DFT results

At the r²SCAN level, Ag-site vanadium in chalcopyrite silver aluminium selenide (I4̄2d) (V doping level: 25%) shows a net spin moment of the cell of 3.958 μB and a largest spin moment on one atom of 3.011 μB.
At the MACE-MPA-0 (machine-learned potential) level, a (100)-oriented surface of orthorhombic VNbN₂ (Imm2) (7.1 Å slab) shows a surface energy of 1.86 J/m².